Computed values

| formula | space group | case | functional | remark | result |
|---|---|---|---|---|---|
| hydroxylated m-HfO2(-111) with terminal and bridging OH coverages of 2.3 and 2.3 nm⁻² | - | C atom (in C8H8O2Ru; bonded to H, 2 C and Ru; one of 4 alike) of the adsorbed product of the step Ru(chd)(CO)3 → Ru(chd)(CO)2* + CO (chd = 1,3-cyclohexadiene), at a coverage of 0.76/nm² | r2SCAN ΔSCF on r2SCAN+rVV10 geometries | not checked against measurements; the product may have lower forms | core-level C 1s binding-energy shift (relative to C bonded to H, 2 C and Ru in gaseous Ru(chd)(CO)3, C-C 1.43 to 1.51 Å, C-Ru 2.22 Å) -0.82 eV; initial-state part of the C 1s shift (relative to C bonded to H, 2 C and Ru in gaseous Ru(chd)(CO)3, C-C 1.43 to 1.51 Å, C-Ru 2.22 Å) -0.01 eV; final-state (screening) part of the C 1s shift (relative to C bonded to H, 2 C and Ru in gaseous Ru(chd)(CO)3, C-C 1.43 to 1.51 Å, C-Ru 2.22 Å) -0.81 eV |
| (SH + H)/Ge(100)-(2×1) with one pair on every dimer and all pairs oriented alike along the row | - | band of the Hf-S stretch of S bonded to Ge and Hf (mixed with the Ge-S stretch of S bonded to Ge and Hf; one mode per cell) at the reacting site after the step S-H* + HfCl4 → S-HfCl3* + HCl, lateral cell size 1.3 nm² | PBEsol | not checked against measurements; the product may have lower forms | IR intensity per cell with the field normal to the surface 0.4 km/mol |
| bixbyite In2O3 | Ia-3 | Ir on In's site, charge +2, spin 1, on the In site with 6 O at a mean 2.18 Å, about Ci symmetry, nucleus: Ir with 6 O at 1.90 to 2.02 Å, part of the defect and with the most spin | r2SCAN on HSE06 geometries | transition-metal guests' couplings missed their lab check; the orbital term is left out, and may be large; the isotropic part lacks core polarization; in a test radical the isotropic part was over 25% off the all-electron value | anisotropic ¹⁹³Ir hyperfine constant b (A∥ = a + 2b) 8.73 MHz |
| GaN(0001), with three Cl for every four top Ga atoms | - | reaction Ga* + Cl* + CH3OH(g) → Ga(OCH3)* + HCl(g) at a top Ga atom (originally bonded to 3 N and 2 Cl), 1.05 nm² cell | HSE06-D3(BJ)//r2SCAN+rVV10 | not checked against measurements; the polar slab has an unscreened field | reaction energy of the ligand's uptake 0.17 eV |